Simulation summary

ordered Mg0.5Zn0.5O [#26], S_O, an ordered alloy, on the 2a site with 2 Mg + 2 Zn neighbours at a mean 1.98 Å by r2SCAN -> Q_Bader(S), q = +2 -0.28 e, Q_Bader(S), q = +1 -1.06 e, Q_Bader(S), q = 0 -1.32 e
ordered In0.5Al0.5P [#115], S_P by r2SCAN -> Q_Bader(S), q = +1 -1.35 e, Q_Bader(S), q = -1 -1.52 e